Q: What does GGA-PBEsol give for Bi2Sb4O8S in No. 2 (remark: doubtful: the cell and its end members may not have kept one structure)?
A: The enthalpy of mixing ΔH_mix from the R-3 end members Bi6O8S and Sb6O8S is -1.929 meV per atom.